DFT results

MoCo2Cu in I4/mmm, tetragonal by PBEsol -> density 10.02 g/cm³, mean distance to the nearest neighbour 2.505 Å, lattice constant a 3.675 Å, lattice constant c 6.808 Å, mean distance from the Cu site to its 12 nearest neighbours 2.536 Å
In2Ga2Al3As7 in R3m, rhombohedral by HSE06 -> theoretical smallest direct gap 1.114 eV
LaAlS3 in R-3c, rhombohedral by PBEsol+D3 -> mean electron mass 0.74 m_e
CaO2 (calcium peroxide) in I4_1/amd, tetragonal by SCAN (remark: doubtful: it includes the strain energy of another functional's geometry) -> energy of formation -1.43 eV/atom; vs experiment: CaO2 (I4/mmm): formation enthalpy -661 kJ/mol, or -2.28 eV/atom (298 K)
Zn2Ti2SnO8 in C2/m, monoclinic by LC-ωPBE (remark: without LO-TO splitting) -> top optical phonon 735 cm-1
Ta4IrZn3 in Pmmm, orthorhombic by HISS -> elastic Debye temperature 322.1 K
Sc3BiO7 in Cmcm by PBEsol -> hole mass (harmonic mean over directions) 1.352 m_e
monoclinic yttria in C2/m, monoclinic, ε_biax = +4.5% in the (010) plane by evGW0@PBEsol -> theoretical smallest direct gap 5.648 eV; vs experiment: unstrained Y2O3 (Ia-3): band gap 5.6 eV (approximate value)